First-principles data

With r2SCAN, we obtain for In2BiSrO6 (space group R3) an occupation n_6s per Bi atom of 1.5, a mean energy of the filled bismuth 6s states measured from the valence band edge of -8.86 eV, an occupation n_6p per Bi atom of 1.3, a mean energy of the filled bismuth 6p states measured from the valence band edge of -3.97 eV, an occupation n_5s per In atom of 0.6 and a mean energy of the filled indium 5s states measured from the valence band edge of -5.46 eV.
With r2SCAN, we obtain for Pr2SbO5F (space group P2_1/c) an occupation n_2p per O atom of 5.0, a mean energy of the filled oxygen 2p states measured from the valence band edge of -1.78 eV, an occupation n_2p per F atom of 5.5 and a mean energy of the filled fluorine 2p states measured from the valence band edge of -3.69 eV.
Calculations on Pt3CoFe2 (space group Cmmm) with r2SCAN yield an occupation n_3d per Fe atom of 6.5, a centroid of the occupied Fe 3d PDOS (EF = 0) of -3.36 eV, an occupation n_3d per Co atom of 7.6, a centroid of the occupied Co 3d PDOS (EF = 0) of -2.61 eV, an occupation n_5d per Pt atom of 9.0 and a centroid of the occupied Pt 5d PDOS (EF = 0) of -3.78 eV.
With r2SCAN+U, we obtain for NiCr2V3P6O24 (space group P1) an occupation n_3p per P atom of 1.0, a mean energy of the filled phosphorus 3p states measured from the valence band edge of -6.90 eV, an occupation n_2p per O atom of 5.0 and a mean energy of the filled oxygen 2p states measured from the valence band edge of -4.74 eV.
With r2SCAN, we obtain for PtNi3 (space group Pnma) an occupation n_3d per Ni atom of 8.8, a centroid of the occupied Ni 3d PDOS (EF = 0) of -2.21 eV, an occupation n_5d per Pt atom of 9.0 and a centroid of the occupied Pt 5d PDOS (EF = 0) of -4.08 eV.
Calculations on PdLa2Ge3 (space group Imm2) with r2SCAN yield an occupation n_5d per La atom of 2.0, a centroid of the occupied La 5d PDOS (EF = 0) of -2.36 eV, an occupation n_4f per La atom of 0.2, a centroid of the occupied La 4f PDOS (EF = 0) of -1.72 eV, an occupation n_4d per Pd atom of 9.3 and a centroid of the occupied Pd 4d PDOS (EF = 0) of -3.50 eV.
Calculations on Ti4Ru3Pd (space group Pmmm) with r2SCAN yield an occupation n_3d per Ti atom of 2.8, a centroid of the occupied Ti 3d PDOS (EF = 0) of -2.75 eV, an occupation n_4d per Ru atom of 7.4, a centroid of the occupied Ru 4d PDOS (EF = 0) of -3.15 eV, an occupation n_4d per Pd atom of 9.2 and a centroid of the occupied Pd 4d PDOS (EF = 0) of -4.39 eV.
With r2SCAN+U, we obtain for Li2Fe(AsO4)(CO3) (space group P21/m) an occupation n_3d per Fe atom of 5.6, a mean energy of the filled iron 3d states measured from the valence band edge of -5.80 eV, an occupation n_2p per C atom of 1.4, a mean energy of the filled carbon 2p states measured from the valence band edge of -5.89 eV, an occupation n_4s per As atom of 0.5 and a mean energy of the filled arsenic 4s states measured from the valence band edge of -9.16 eV.
With r2SCAN+rVV10, we obtain for C11H9F3N4O7S (space group P-1) an occupation n_2p per N atom of 2.4, a mean energy of the filled nitrogen 2p states measured from the valence band edge of -6.63 eV, an occupation n_3p per S atom of 1.4, a mean energy of the filled sulfur 3p states measured from the valence band edge of -5.74 eV, an occupation n_2p per F atom of 5.1 and a mean energy of the filled fluorine 2p states measured from the valence band edge of -5.69 eV.
With r2SCAN, we obtain for NbV2W3Mo6 (space group Cmmm) an occupation n_4d per Nb atom of 4.3, a centroid of the occupied Nb 4d PDOS (EF = 0) of -2.17 eV, an occupation n_3d per V atom of 3.8, a centroid of the occupied V 3d PDOS (EF = 0) of -1.52 eV, an occupation n_5d per W atom of 4.9 and a centroid of the occupied W 5d PDOS (EF = 0) of -3.00 eV.
Calculations on SnNi14V (space group P4/mmm) with r2SCAN yield an occupation n_3d per V atom of 3.9, a centroid of the occupied V 3d PDOS (EF = 0) of -2.52 eV, an occupation n_3d per Ni atom of 8.8, a centroid of the occupied Ni 3d PDOS (EF = 0) of -2.25 eV, an occupation n_5s per Sn atom of 1.4 and a centroid of the occupied Sn 5s PDOS (EF = 0) of -9.27 eV.
With r2SCAN, we obtain for ScZrGa4 (space group Immm) an occupation n_3d per Sc atom of 2.0, a centroid of the occupied Sc 3d PDOS (EF = 0) of -2.15 eV, an occupation n_4d per Zr atom of 3.2, a centroid of the occupied Zr 4d PDOS (EF = 0) of -2.38 eV, an occupation n_4s per Ga atom of 0.9 and a centroid of the occupied Ga 4s PDOS (EF = 0) of -7.93 eV.